DFT results

MnFe3Al2 (Cmmm), at 6 GPa | PBEsol | density of states within about 0.2 eV of the Fermi level: 1.025 states/eV per atom | spin polarisation near the Fermi level: 40.58 % | largest spin moment on one atom: 1.557 μB
RuSc2Mg (#123) | PBEsol | elastic Debye temperature: 357.0 K
Ti3Te4 (#148), (0001) biaxial strain, ε = +2% | r2SCAN | strain normal to the (0001) plane: -2.312 %
PdK2Br6 (#148) | BEEF-vdW | volume: 33 Å³ per atom
PtNi3Ti3Sb4 (#8), with the lattice vectors of Ti3Ni3PtBi4 | PBEsol | mean electron effective mass: 0.90 electron masses
AsCl5 (#14) | LDA | mean electron effective mass: 1.27 electron masses
MoV5Si2 (#115) | LDA | density of states within about 0.2 eV of the Fermi level: 1.256 states/eV per atom
C6H6N2O2Te (P-1), at 0.5 GPa | r2SCAN+D3(BJ) | mean electron effective mass: 2.02 electron masses
PdIrFe4Ge2 (#115) | HISS | calculated band gap: 0.0 eV
H6SeSBr2 (#160), (0001) biaxial strain, ε = +1% | HSE06+D3 | calculated band gap: 5.5 eV
C4H12Br6O4Ta2 (P-1) | r2SCAN+D3(BJ)-ATM | formation energy: -0.9 eV per atom
MgHgCdS3 (P3m1) | PBEsol | lowest optical phonon at the zone centre (negative if imaginary): 29.10 cm⁻¹
PtZnO3 (#65) | r2SCAN-L | mean electron effective mass: 0.61 electron masses
CrLiCs2F6 (#164) | PBEsol+SOC | largest spin moment on one atom: 2.778 μB | largest orbital moment on one atom, in size: 0.032 μB
Ga4InAg2 (#12) | PBEsol | lattice constant a: 9.493 Å | lattice constant b: 5.478 Å | lattice constant c: 5.627 Å | density: 7.629 g/cm³ | mean distance to the nearest neighbour: 2.677 Å | β of the conventional cell: 114.9 °
MnPSe4 (#12) | PBEsol+SOC | calculated band gap: 0.0 eV
CoMnGe (#107) | PBEsol | bulk modulus: 163 GPa
CdPbSeTe (#10) | r2SCAN | formation energy: -0.5 eV per atom
Ba2Cu2BiAs (P-6m2), at 1.5 GPa | PBEsol | density of states within about 0.4 eV of the Fermi level: 0.237 states/eV per atom
VBaO3 (#11) | r2SCAN | net magnetic moment: 0.2 μB per atom
ReSnTe4 (#12) | LDA | density of states within about 0.2 eV of the Fermi level: 0.841 states/eV per atom | spin polarisation near the Fermi level: -4.10 % | largest spin moment on one atom: 0.448 μB
Al2Cu2NiPtTa2 (#115) | PBEsol (remark: without LO-TO splitting) | highest zone-center phonon frequency: 310 cm⁻¹
TaZr3C2 (#12) | r2SCAN | density: 8.124 g/cm³ | mean distance to the nearest neighbour: 2.214 Å | lattice constant a: 11.34 Å | lattice constant b: 6.590 Å | lattice constant c: 5.537 Å | β of the conventional cell: 108.9 °
L11 CuPt, uniaxially strained by -0.5% along [11-20] | r2SCAN | calculated band gap: 0.0 eV
CrB-type VB, uniaxially strained by -4.5% along [010], zero transverse strain | r2SCAN+rVV10 | calculated band gap: 0.0 eV [observed: unstrained VB (Cmcm): band gap 0 eV (metallic, no gap)]
BaMoBiO6 (P312), on the lattice of BaMoSbO6 | r2SCAN | mean distance to the nearest neighbour: 2.029 Å | mean distance from the Bi site to its 6 nearest neighbours: 2.139 Å
Ge2SnTe4 (#12), (001) biaxial strain, ε = -1.6% | r2SCAN | lattice constant a: 15.70 Å | lattice constant b: 4.041 Å | lattice constant c: 7.349 Å | density: 6.142 g/cm³ | mean distance to the nearest neighbour: 2.889 Å | shortest distance from Te to its first shell of neighbours: 2.814 Å
HgEu (#221), initial structure: Pnma | PET-OMat-S (machine-learned potential) | formation energy: -0.6 eV per atom
BiInKCs (#160) | PET-OMAD-S (machine-learned potential) | shear modulus (Hill average): 4.30 GPa | Young's modulus (Hill average): 11.07 GPa | elastic constant C11: 12.45 GPa | elastic constant C12: 7.65 GPa | elastic constant C13: 6.83 GPa | elastic constant C33: 11.19 GPa
GaAlIn2ScN5 (#8) | PET-OMat-S (machine-learned potential) | volume: 14 Å³ per atom
Mg3Zn4Si2 (P-62m) | HSEsol+SOC | volume: 17 Å³ per atom
TiSn2S4Se2 (P-3m1), on the lattice of HfSn2S4Se2 | HSE06+D3(BJ) | calculated band gap: 1.3 eV